Simulation summary

At the LDA level, PbZnSSe [P6_3mc, No. 186] (under 1 GPa) (remark: without LO-TO splitting) shows a highest optical phonon frequency at Γ of 292 1/cm.
According to non-SCC DFTB (tight binding), Si5C3 [R3m] (+2% uniaxial strain along [0001]) (remark: doubtful: it relaxed to a cell whose proportions differ from the given one's by over 8%; without LO-TO splitting) has a highest optical phonon frequency at Γ of 993 1/cm.